{"compound": "Sn2Si7C", "space_group": "P1", "system": "+1.2% biaxial strain in the (001) plane", "method": "DFT (r2SCAN)", "distance from silicon to the furthest atom in its first coordination sphere [Å]": 2.598, "out-of-plane strain normal to (001) [%]": -0.500}
{"compound": "orthorhombic PtSi", "system": "at 12 GPa", "method": "DFT-PBEsol", "distance from silicon to the furthest atom in its first coordination sphere [Å]": 2.782, "relative change in volume ΔV/V_0 [%]": -5.198}
{"compound": "Pt7Si4", "space_group": "Imm2", "method": "DFT-PBEsol", "distance from silicon to the furthest atom in its first coordination sphere [Å]": 3.110}
{"compound": "GeSi5N8", "space_group": "Pm", "system": "-0.75% biaxial strain in the (001) plane", "method": "DFT-PBE", "distance from silicon to the furthest atom in its first coordination sphere [Å]": 1.764, "out-of-plane strain normal to (001) [%]": 0.549}
{"compound": "TaTi3Si4", "space_group": "Pmmm", "system": "+2% uniaxial strain along [001]", "method": "DFT-PBEsol", "distance from silicon to the furthest atom in its first coordination sphere [Å]": 2.906, "mean transverse normal strain [%]": -0.819}
{"compound": "Sn2GeSi", "space_group": "Pmm2", "method": "DFT-PBE", "distance from silicon to the furthest atom in its first coordination sphere [Å]": 2.633}
{"compound": "W3GeSi5", "space_group": "Fmm2", "system": "at 16 GPa", "method": "DFT (r2SCAN)", "distance from silicon to the furthest atom in its first coordination sphere [Å]": 2.604, "relative change in volume ΔV/V_0 [%]": -6.017}
{"compound": "GeSiO4", "space_group": "P2_12_12", "system": "at 4 GPa", "method": "DFT-PBE", "distance from silicon to the furthest atom in its first coordination sphere [Å]": 1.838, "relative change in volume ΔV/V_0 [%]": -1.483}
{"compound": "GeSiN2O", "space_group": "Cc", "system": "at 6 GPa", "method": "DFT-PBE", "distance from silicon to the furthest atom in its first coordination sphere [Å]": 1.734, "relative change in volume ΔV/V_0 [%]": -6.557}
{"compound": "SnSiO4", "space_group": "Cc", "system": "+1.2% uniaxial strain along [010]", "method": "DFT (r2SCAN)", "distance from silicon to the furthest atom in its first coordination sphere [Å]": 1.640, "mean transverse normal strain [%]": 0.035}
{"compound": "Cd2Si2P3I3", "space_group": "Cm", "system": "at 2 GPa", "method": "rev-vdW-DF2", "distance from silicon to the furthest atom in its first coordination sphere [Å]": 2.604, "relative change in volume ΔV/V_0 [%]": -6.205}
{"compound": "Pt3PdGe2Si2", "space_group": "Pm", "system": "at 8 GPa", "method": "DFT (r2SCAN)", "distance from silicon to the furthest atom in its first coordination sphere [Å]": 2.579, "relative change in volume ΔV/V_0 [%]": -4.252}
{"compound": "CoPtSi2", "space_group": "P2_1", "system": "+2.25% biaxial strain in the (010) plane", "method": "DFT-PBEsol", "distance from silicon to the furthest atom in its first coordination sphere [Å]": 3.140, "out-of-plane strain normal to (010) [%]": -2.845}
{"compound": "Hf2ZrTiSi4", "space_group": "Pm", "system": "-0.8% biaxial strain in the (010) plane", "method": "DFT (r2SCAN)", "distance from silicon to the furthest atom in its first coordination sphere [Å]": 2.879, "out-of-plane strain normal to (010) [%]": 0.595}
{"compound": "Ti2SiGe", "space_group": "P2/m", "system": "-3.6% uniaxial strain along [100]", "method": "DFT-PBE", "distance from silicon to the furthest atom in its first coordination sphere [Å]": 2.893, "mean transverse normal strain [%]": 0.889}
{"compound": "CoPt2RuSi4", "space_group": "Pm", "system": "at 1.5 GPa", "method": "DFT (r2SCAN)", "distance from silicon to the furthest atom in its first coordination sphere [Å]": 2.863, "relative change in volume ΔV/V_0 [%]": -0.733}
{"compound": "GeSi2O6", "space_group": "C2", "system": "-1.5% biaxial strain in the (001) plane", "method": "DFT-PBEsol", "distance from silicon to the furthest atom in its first coordination sphere [Å]": 1.631, "out-of-plane strain normal to (001) [%]": 0.536}
{"compound": "Ge9Si7", "space_group": "Pm", "system": "-2.4% biaxial strain in the (100) plane", "method": "DFT-PBEsol", "distance from silicon to the furthest atom in its first coordination sphere [Å]": 2.384, "out-of-plane strain normal to (100) [%]": 1.370}
{"compound": "MgSiO3", "space_group": "C2/m", "system": "+2% biaxial strain in the (001) plane", "method": "DFT-PBEsol", "distance from silicon to the furthest atom in its first coordination sphere [Å]": 1.631, "out-of-plane strain normal to (001) [%]": -1.627}
{"compound": "NiSi", "space_group": "Pmmn", "system": "+2.4% uniaxial strain along [010]", "method": "DFT-PBEsol", "distance from silicon to the furthest atom in its first coordination sphere [Å]": 2.373, "mean transverse normal strain [%]": -1.123}
{"compound": "CSi9", "space_group": "Cm", "system": "-1.2% uniaxial strain along [001]", "method": "DFT (r2SCAN)", "distance from silicon to the furthest atom in its first coordination sphere [Å]": 2.373, "mean transverse normal strain [%]": 0.217}
{"compound": "Ge3Si5C4", "space_group": "Pm", "system": "-2.4% biaxial strain in the (100) plane", "method": "DFT (r2SCAN)", "distance from silicon to the furthest atom in its first coordination sphere [Å]": 2.480, "out-of-plane strain normal to (100) [%]": 2.087}
{"compound": "Si2CGe", "space_group": "Pm", "system": "at 1.5 GPa", "method": "DFT-PBEsol", "distance from silicon to the furthest atom in its first coordination sphere [Å]": 2.373, "relative change in volume ΔV/V_0 [%]": -1.194}
{"compound": "Ge2Si3", "space_group": "C2/m", "system": "+1% biaxial strain in the (001) plane", "method": "DFT (r2SCAN)", "distance from silicon to the furthest atom in its first coordination sphere [Å]": 2.422, "out-of-plane strain normal to (001) [%]": -0.564}
{"compound": "WGeSi", "space_group": "Cm", "system": "-4.5% uniaxial strain along [010]", "method": "DFT (r2SCAN)", "distance from silicon to the furthest atom in its first coordination sphere [Å]": 2.754, "mean transverse normal strain [%]": 1.032}
{"compound": "GeSi3O8", "space_group": "C2/m", "system": "+1.5% biaxial strain in the (100) plane", "method": "DFT-PBEsol", "distance from silicon to the furthest atom in its first coordination sphere [Å]": 1.847, "out-of-plane strain normal to (100) [%]": -1.389}
{"compound": "FeB-type TiSi", "space_group": "Pnma", "system": "at 6 GPa", "method": "DFT-PBE", "distance from silicon to the furthest atom in its first coordination sphere [Å]": 2.731, "relative change in volume ΔV/V_0 [%]": -3.757}
{"compound": "IrNiSi2", "space_group": "Pmn2_1", "system": "-1.5% biaxial strain in the (001) plane", "method": "DFT-PBE", "distance from silicon to the furthest atom in its first coordination sphere [Å]": 2.711, "out-of-plane strain normal to (001) [%]": 1.437}
{"compound": "Sn2Ge3Si7", "space_group": "Cm", "system": "+3% uniaxial strain along [001]", "method": "DFT (r2SCAN)", "distance from silicon to the furthest atom in its first coordination sphere [Å]": 2.543, "mean transverse normal strain [%]": -0.489}
{"compound": "PtCoNi2Si4", "space_group": "Pm", "system": "-0.8% uniaxial strain along [010]", "method": "DFT-PBEsol", "distance from silicon to the furthest atom in its first coordination sphere [Å]": 2.585, "mean transverse normal strain [%]": 0.339}
{"compound": "GeSi2C2Sn", "space_group": "Cm", "system": "+1.5% biaxial strain in the (100) plane", "method": "DFT-PBE", "distance from silicon to the furthest atom in its first coordination sphere [Å]": 2.057, "out-of-plane strain normal to (100) [%]": -0.590}
{"compound": "SiBr4", "space_group": "P2_1/c", "system": "-1.5% uniaxial strain along [001]", "method": "r2SCAN+D3(BJ)", "distance from silicon to the furthest atom in its first coordination sphere [Å]": 2.196}